We ran B3LYP-D4/C-PCM with 12 explicit outer waters on [WO3(C2H4O2)(H2O)]2− in water (octahedral, singlet, ligand bound by 2 alcohol O; ligand, in any protonation state: ethylene glycol) and found that its mean W–O bond length to the ligand's alcohol group is 2.065 Å, its average W–O(oxo) bond length is 1.798 Å, its mean tungsten–oxygen distance for inner-sphere water ligands is 2.396 Å, its number of hydrogen bonds donated to outer-sphere water molecules is 2 and its number of H-bonds accepted from outer-shell waters is 8.